Simulation summary

G₀W₀@r²SCAN gives CaN₄ (space group #139) a Fermi-level band narrowing in r2SCAN-based single-shot GW of 9 %, an occupied band width W_occ (G0W0 starting from r²SCAN) of 1.39 eV and a G_0W_0(r²SCAN) QP spectral weight Z at the Fermi energy of 0.56.
G₀W₀@r²SCAN predicts that KBaBiNbO₆ (space group #216) has a Fermi-level band narrowing in r2SCAN-based single-shot GW of -3 %, an occupied band width W_occ (G0W0 starting from r²SCAN) of 6.30 eV and a G_0W_0(r²SCAN) QP spectral weight Z at the Fermi energy of 0.60.
G₀W₀@r²SCAN gives Sr2TiTaO6 (space group Fm-3m) a Fermi-level band narrowing in r2SCAN-based single-shot GW of 5 %, an occupied band width W_occ (G0W0 starting from r²SCAN) of 0.59 eV and a G_0W_0(r²SCAN) QP spectral weight Z at the Fermi energy of 0.57.
G₀W₀@r²SCAN predicts that Ba2PbSbO6 (space group R-3) has a Fermi-level band narrowing in r2SCAN-based single-shot GW of -9 %, an occupied band width W_occ (G0W0 starting from r²SCAN) of 11.61 eV and a G_0W_0(r²SCAN) QP spectral weight Z at the Fermi energy of 0.65.
G₀W₀@r²SCAN gives Ge₂SbO₆ (space group #162) a Fermi-level band narrowing in r2SCAN-based single-shot GW of 0.00 %, an occupied band width W_occ (G0W0 starting from r²SCAN) of 12.38 eV and a G_0W_0(r²SCAN) QP spectral weight Z at the Fermi energy of 0.60.
G₀W₀@r²SCAN gives Ge₂Se₃ (space group #166) a Fermi-level band narrowing in r2SCAN-based single-shot GW of -1 %, an occupied band width W_occ (G0W0 starting from r²SCAN) of 9.59 eV and a G_0W_0(r²SCAN) QP spectral weight Z at the Fermi energy of 0.72.
G₀W₀@r²SCAN predicts that Ba₂BiMgO₆ (space group #225) has a Fermi-level band narrowing in r2SCAN-based single-shot GW of 10 %, an occupied band width W_occ (G0W0 starting from r²SCAN) of 2.85 eV and a G_0W_0(r²SCAN) QP spectral weight Z at the Fermi energy of 0.45.
G₀W₀@r²SCAN predicts that Ba₃Nb₂O₇ (space group #139) has a Fermi-level band narrowing in r2SCAN-based single-shot GW of 5 %, an occupied band width W_occ (G0W0 starting from r²SCAN) of 1.09 eV and a G_0W_0(r²SCAN) QP spectral weight Z at the Fermi energy of 0.61.
G₀W₀@r²SCAN gives KBaHgSbO₆ (space group #216) a Fermi-level band narrowing in r2SCAN-based single-shot GW of -3 %, an occupied band width W_occ (G0W0 starting from r²SCAN) of 7.34 eV and a G_0W_0(r²SCAN) QP spectral weight Z at the Fermi energy of 0.54.